Simulation summary

Q: What does DFT (r2SCAN) give for MnFe₅B₃ (manganese iron boride) (C2/m, monoclinic)?
A: The magnetic moment per atom is 1.6 μ_B/atom.

Q: What does r2SCAN+rVV10 give for ScAlSe₃ (scandium aluminum selenide) (C2/m, monoclinic)?
A: The magnetic moment per atom is 0.0 μ_B/atom.

Task: estimate the DFT-PBEsol result for Li27Cr4N16 (I-43m).
Answer: max. atomic moment 0.52 μ_B, saturation magnetic polarisation J_s 0.08 T, modulus of the electron spin polarization P(E_F) 100 % and FM stabilisation energy against the most favourable competing order 25 meV per magnetic atom

Task: estimate the DFT (r2SCAN) result for TiFeRu₂ intermetallic (Fm3̄m, cubic).
Answer: calculated band-gap energy 0.0 eV

Task: estimate the DFT (r2SCAN) result for PtCa₂GeP₄ (P1, triclinic).
Answer: E_f -0.9 eV atom⁻¹

Task: estimate the DFT (r2SCAN) result for the (010) surface of SrCa3Pb2Sn2Po6Te2 (Fmmm).
Answer: surface energy 0.3 J/m2

Q: What does DFT (r2SCAN) give for NiCu3 (Cmmm)?
A: The mass per unit volume is 9.24 g/cm³, the energy relative to the most stable decomposition products is 61 meV per atom, the cohesive energy E_c is 4.02 eV atom⁻¹ and the D(E_F) is 0.45 per eV per atom.

Q: What does DFT (r2SCAN) give for Mn₂PdAl intermetallic (I4/mmm, tetragonal)?
A: The mean atomic volume is 15 A^3/atom.

Q: What does hybrid DFT (HSE06) give for La₃NiAlSe₇ (lanthanum nickel aluminum selenide) (P6₃, hexagonal)?
A: The calculated direct gap E_g^dir is 2.53 eV.

Q: What does r2SCAN+U give for Lu3CuO6 (P-1)?
A: The calculated direct gap E_g^dir is 0.98 eV.

Q: What does DFT (r2SCAN) give for TcMn₂C (technetium manganese carbide) (Cmcm, orthorhombic)?
A: The mass per unit volume is 8.40 g/cm³, the cohesive energy E_c is 5.07 eV atom⁻¹ and the D(E_F) is 0.532 per eV per atom.

Task: estimate the r2SCAN+rVV10 result for NbScOSe₃ (Pnma, orthorhombic).
Answer: mean atomic volume 22 A^3/atom

Task: estimate the DFT (r2SCAN) result for Gd₂Mg₂O₅ (gadolinium magnesium oxide) (P1̄, triclinic).
Answer: E_f -3.3 eV atom⁻¹

Q: What does r2SCAN+U+rVV10 give for NbFeO₂F₄ (P2₁/c, monoclinic)?
A: The magnetic moment per atom is 0.0 μ_B/atom.

Task: estimate the DFT (r2SCAN) result for cubic double perovskite MoYBa₂O₆.
Answer: bulk elastic modulus 149 GPa

Task: estimate the DFT (r2SCAN) result for La₂Ge₂AsN₅ (P2₁, monoclinic) (treated as non-magnetic).
Answer: calculated direct gap E_g^dir 1.73 eV

Q: What does DD-RSH-CAM with spin-orbit coupling give for Na₄CdO₃ (sodium cadmium oxide) (Imm2, orthorhombic)?
A: The calculated smallest vertical gap relative to the band gap E_g, both from DD-RSH-CAM is 0.00 eV.

Q: What does r2SCAN+U give for LaTi₃O₆ (lanthanum titanium oxide) (Cc, monoclinic)?
A: The bulk elastic modulus is 119 GPa.

Q: What does r2SCAN+rVV10 give for MgCO₃·5H₂O (P1̄, triclinic)?
A: The shear elastic modulus is 16 GPa and the Young's modulus of elasticity is 40 GPa.

Task: estimate the DFT (r2SCAN) result for ZrCoPd₂ intermetallic (P4/mmm, tetragonal).
Answer: mean atomic volume 15 A^3/atom

Q: What does DFT (r2SCAN) give for Li₃Be₂PO₄F₄ (R3, rhombohedral)?
A: The magnetic moment per atom is 0.0 μ_B/atom.

Q: What does DFT (r2SCAN) give for Ni₂Pd₃Cu intermetallic (P3̄m1, trigonal)?
A: The bulk elastic modulus is 178 GPa.

Task: estimate the DFT (r2SCAN) result for KMnF₆ (potassium manganese fluoride) (R3̄, rhombohedral).
Answer: calculated band-gap energy 0.1 eV

Task: estimate the PET-MAD, harmonic, on a structure that the potential relaxed and DFT didn't result for GaHF₄ (P2₁/c, monoclinic).
Answer: MLIP-predicted lowest ω_opt(Γ) (< 0 if imaginary) 98 cm-1, highest zone-centre mode wavenumber from an ML force field neglecting LO/TO splitting 1516 cm-1, lowest vibrational wavenumber among modes that double the unit cell (machine-learned force field, negative when imaginary) 34 cm-1, wavenumber of the largest imaginary mode from a machine-learned force field (written as negative, 0 if absent) 0 cm-1, upper limit of the phonon spectrum predicted by an ML potential 1895 cm-1 and average phonon frequency from a machine-learning interatomic potential 465 cm-1

Q: What does DFT (r2SCAN) give for CoBeB (cobalt beryllium boride) (Cc, monoclinic)?
A: The shear elastic modulus is 137 GPa and the Young's modulus of elasticity is 346 GPa.

Q: What does r2SCAN+U give for Tc₃SnCu₃CaO₁₂ (P2₁/m, monoclinic)?
A: The mass per unit volume is 6.46 g/cm³ and the energy relative to the most stable decomposition products is 15 meV per atom.

Q: What does DFT (r2SCAN) give for TiF₂ (titanium fluoride) (P4₂/mnm, tetragonal)?
A: The shear elastic modulus is 23 GPa and the Young's modulus of elasticity is 63 GPa.

Q: What does r2SCAN+rVV10 give for InNbTe₃ (indium niobium telluride) (P4/nmm, tetragonal)?
A: The E_f is -0.3 eV atom⁻¹.

Task: estimate the r2SCAN+rVV10 result for Sn3Se5 (Pnma).
Answer: calculated band-gap energy 0.0 eV

Task: estimate the r2SCAN+rVV10 result for YBiIn₂O₆ (yttrium bismuth indium oxide) (Pbcm, orthorhombic).
Answer: calculated band-gap energy 3.1 eV

Task: estimate the DFT (r2SCAN) result for Ir₂O₃ (iridium oxide) (Pmn2₁, orthorhombic).
Answer: mass per unit volume 12.90 g/cm³, energy relative to the most stable decomposition products 80 meV per atom, cohesive energy E_c 5.33 eV atom⁻¹ and D(E_F) 0.53 per eV per atom

Q: What does DFT (r2SCAN) give for a Mn₂SiN₃(110) slab (Cmc2₁, orthorhombic)?
A: The surface energy is 1.9 J/m2.